Simulation summary

formula & space group & system & method & remark & result \\
\hline
the gas-phase dissociative ionization e⁻ + GaMe2(StBu) → GaMe(StBu)⁺ + CH3 + 2 e⁻ & - & - & ωB97M-V//ωB97X-D3(BJ) & not checked against measurements & thermochemical threshold at 0 K 9.21 eV \\
cubic Sc2O3 & Ia-3 & Mg on Sc's site next to N on O's site, charge +2, C1 symmetry, local vibrational mode: the only one, mainly a stretch of O-N & DFT-r2SCAN & its lab check passed, but had no case like this & harmonic wavenumber shift Δν for ¹⁵N-for-¹⁴N substitution at the defect's nitrogen atom -25.5 cm-1; Δω_harm (¹⁶O → ¹⁸O at an O site 1.27 Å from the defect N) -36.1 cm-1 \\
fluorinated monoclinic HfO2(-111), with 18.3 F per nm² & - & reaction Hf* + 4 F* + 2 SiH4(g) → Hf vacancy + HfH2F2(g) + 2 SiH3F(g) at a top Hf atom (originally bonded to already come out onto the surface, 6.3 Å from its site, and has 6 F), in a rebuilt form of the surface, 1.31 nm² cell & r2SCAN+rVV10 & this method missed its lab check on which materials etch; the surface has many rebuilt forms, and lower ones may exist; the surface is metastable, as it has a lower form & energy change of the overall reaction per etched atom 5.04 eV \\
the reaction TaCp(CO)2* → TaCp(CO)* + CO* on Al-terminated Al3Ta(110) & - & - & r2SCAN+rVV10//rev-vdW-DF2 & the same calculation in rev-vdW-DF2 missed its lab check & energy barrier for the surface reaction from the adsorbed initial state 0.57 eV \\
adlayer of Me-amd on Ru/Si-terminated CsCl-type RuSi(110) & - & 0.97 nm² cell, Me-amd: N,N'-dimethylacetamidinate & RPBE//rev-vdW-DF2 & not checked against measurements; the surface itself rearranges; at best metastable in rev-vdW-DF2; a forced packing, past saturation & mean formation energy per adsorbate at 5.1 per nm², referenced to CH4(g), NH3(g) and H2(g) 7.99 eV \\
bixbyite In2O3 & Ia-3 & oxygen divacancy (v_O–v_O), global-minimum configuration found for each charge state & DFT-r2SCAN & the pair may not be bound; not checked against measurements & Ω_rel for q = +4 with EF at the valence-band maximum 10.9 Å3; defect relaxation volume in charge state +4 at EF = E_CBM 32.5 Å3; lower bound over defect orientations of the formation energy change per unit tensile biaxial strain in the (001) plane, charge +4, Fermi level at VBM -121 meV/%; largest (most positive) strain derivative of the formation energy among defect orientations, (001) biaxial tension, charge state +4, Fermi level at the valence band maximum -110 meV/%; minimum ∂E_form/∂ε over orientations, uniaxial tension along [110] with lateral relaxation, charge state +4, Fermi level at Ev -78 meV/%; maximum strain derivative of the defect formation energy over orientations, uniaxial tension along [110], charge state +4, Fermi level at the VBM -5 meV/% \\
the first intermediate in the aqueous cleavage of the Si-N bond of Si(OSiH3)2(NH2)-NHSiH3 (a cluster model of silicon oxynitride) by HF2⁻ & - & 3 further explicit waters, etchant at 1 mol/L, associative path; at this point: adduct & ωB97M-V/SMD//B3LYP-D4 & - & Wiberg bond order between the central Si and the leaving N 0.77; intrinsic atomic orbital partial charge on the central silicon atom 1.83 e; partial charge on the leaving nitrogen from intrinsic atomic orbital analysis -1.18 e; Si-F Wiberg bond order (new bond) 0.46 \\
pristine TiN(100) & - & tetrakis(dimethylamido)zirconium adsorbed on a full inhibitor layer of butanethiol (bound by BuSH → C4H9S* + ½ H2; 5.6 per nm²), less one molecule per cell,, cell footprint 1.78 nm² & r2SCAN+rVV10 & not checked against measurements; its electronic state is in doubt; the reference layer relaxed to a lower form & adsorption energy of the intact molecule, negative when bound -0.63 eV \\